When trigonal Sr₂CaTe₃ (#164) is calculated with r2SCAN with spin–orbit coupling, the undoped thermopower at 900 K with ∇T along c is -302 μV K⁻¹.
When CsAgV2Cl8 (P-3) is calculated with r2SCAN with spin–orbit coupling, the anisotropy constant K is 0.012 MJ/m³ and the magnetocrystalline anisotropy (MCA) is 0.012 meV per magnetic atom.
When the 193Ir Mössbauer spectrum of Ca2IrPd3Si4 (P-4m2) is calculated with r2SCAN, the Ir quadrupole splitting is -0.38 mm/s, the Ir-site V_zz is -2.48 ×10²¹ V/m² and the η_Q(Ir) is 0.00.
We ran r2SCAN on monoclinic Ca₆N₃Se (#11) and found that its distance between the nearest calcium and nitrogen atoms is 2.35 Å and its distance between the nearest calcium and selenium atoms is 3.00 Å.
We ran r2SCAN on orthorhombic MgIrGe (#62) and found that its magnitude of the Ir quadrupole coupling constant is 153 MHz and its highest NQR transition frequency for Ir is 81.7 MHz.
When the point defect F_Te in rhombohedral GST124 (#160) (Wyckoff position 3a (0, 0, 0.11)) is calculated with HSE06 (remark: further charges may be stable), the (1+/1-) defect level above the top of the valence band is 0.07 eV and the (1+/1-) defect level below the bottom of the conduction band is 0.33 eV.
We ran r2SCAN on YMg5Ir2 (Immm) and found that its Ir-site V_zz is -6.88 ×10²¹ V/m², its η_Q(Ir) is 0.06, its magnitude of the Ir quadrupole coupling constant is 136 MHz and its highest NQR transition frequency for Ir is 67.9 MHz.
We ran r2SCAN on rhombohedral La₂AgIrO₆ (#148) and found that its calculated E_g^SOC is 0.32 eV.
We ran r2SCAN with HSE06 band edges on the point defect Fe_Ti in orthorhombic Ba₄Ti₃O₁₀ (#42) (8c site at fractional coordinates (0, 0.14, 0.49), growth optimized for forming this defect) and found that its formation energy (charge +4, Fermi level at VBM) is -0.71 eV, its formation energy (charge +3, Fermi level at VBM) is -1.07 eV, its formation energy (charge +1, Fermi level at VBM) is -1.01 eV and its formation energy (charge 0, Fermi level at VBM) is 0.45 eV.
We ran r2SCAN+rVV10 on the MgGeP₂(101) (I4̄2d)/AgAlSe₂(101) (I4̄2d) interface, lattice match 3 and found that its reversible work per unit area to separate the interface into two free surfaces is 0.92 J m-2 and its interfacial dipole shift is -0.51 eV.
We ran r2SCAN with spin–orbit coupling on EuHBr (P4/nmm) and found that its anisotropy constant K is 1.40 MJ/m³, its magnetocrystalline anisotropy (MCA) is 0.54 meV per magnetic atom, its μ₀H_K is 2.7 T, its hardness parameter κ is 1.01 and its upper bound on (BH)_max is 341 kJ/m³.
We ran r2SCAN+rVV10 shifted to the HSE06 gap on RbTlAgBr6 (C2) and found that its direct contribution to the absorption coefficient at 589 nm is 13 per μm.
We ran r2SCAN on tetragonal RhPdPt₂ (#123) and found that its Rh-site V_zz is 0.38 ×10²¹ V/m², its Pd-site V_zz is -0.07 ×10²¹ V/m², its magnitude of the Pd quadrupole coupling constant is 1.11 MHz and its highest NQR transition frequency for Pd is 0.333 MHz.
When tetragonal BaRhIrSi₂ (#119) is calculated with r2SCAN, the Ir-site V_zz is 11.4 ×10²¹ V/m², the η_Q(Ir) is 0.00, the magnitude of the Ir quadrupole coupling constant is 224 MHz and the highest NQR transition frequency for Ir is 112 MHz.
We ran r2SCAN on tetragonal BaCaMg₂Rh (#123) and found that its η_Q(Rh) is 0.10.
When wurtzite HgTe (P63mc) is calculated with r2SCAN+rVV10, the Hg-site V_zz is 0.28 ×10²¹ V/m², the η_Q(Hg) is 0.00, the magnitude of the Hg quadrupole coupling constant is 2.62 MHz and the highest NQR transition frequency for Hg is 1.31 MHz.